Calculated properties

CdP [Pbca] was studied in HSE06, where its calculated lowest direct bandgap equals 1.32 eV. Within r2SCAN, Sr3Ti3O8 [Pmmm] is found to have a bulk elastic modulus of 162 GPa.